{"compound": "bare Ru(0001)", "system": "surface Ru atom (bonded to 2 H and 9 Ru; level with the adsorbate-free surface's top heavy atom) beside the adsorbed product of the step SiH2Cl* → SiH2* + Cl* (earlier: SiH2Cl2 dissociates at its bond to Cl), coverage 0.99 per nm²", "method": "r²SCAN on r²SCAN+rVV10 geometries", "remark": "two H had left the Si atom beforehand, which the equation doesn't show; the product may have lower forms", "Q_Bader of Ru (ground state) [e]": 0.10, "Bader charge on Ru in the core-hole state, including the charge of the hole [e]": -0.20}